Task: estimate the a search for surface states (r²SCAN) result for CuBS2 in I-42d, No. 122.
Answer: calculated reach of empty surface states into the gap 0.36 eV, calculated reach of filled surface states into the gap 0.00 eV and calculated part of the gap that surface states fill 0.36 eV